First-principles data

According to r²SCAN+rVV10, MoF6 adsorbed on a full inhibitor layer of butanethiol (bound by BuSH → C4H9S* + ½ H2; 5.9 per nm²), less one molecule per cell, on bare Mo(110) (1.54 nm² cell) has a closest-contact distance r_min from adsorbate Mo to surface Mo of 2.60 Å, a vertical position of the precursor's Mo atom relative to the topmost non-hydrogen atom of the unperturbed layer, positive above of -4.7 Å and a total Bader charge of the adsorbed molecule of -2.42 e.